Simulation summary

## ZrTi₃C₄ (zirconium titanium carbide) (space group I4/mmm)
HSE06 results
density of states within about 0.2 eV of the Fermi level: 0.097 states/eV per atom

## TiVP (titanium vanadium phosphide) (space group Pmmn)
r2SCAN results
density of states within about 0.2 eV of the Fermi level: 0.581 states/eV per atom

## CoZn2Al6 (space group P-62m)
HISS results
density of states within about 0.2 eV of the Fermi level: 0.289 states/eV per atom

## Cu₂Si (copper silicide) (space group Fm3̄m)
SCAN results
density of states within about 0.2 eV of the Fermi level: 0.348 states/eV per atom
mean Fermi velocity: 11.15 10⁵ m/s